At the HSE06 level, Hf on Al's site in Ga7AlAs8 (space group F-43m) (an ordered alloy) shows a nearest-neighbour Hf–As distance, charge state +1 of 2.59 Å, a Hf displacement from the ideal lattice site, charge state +1 of 0.07 Å, a nearest-neighbour Hf–As distance, charge state 0 of 2.58 Å and a Hf displacement from the ideal lattice site, charge state 0 of 0.04 Å.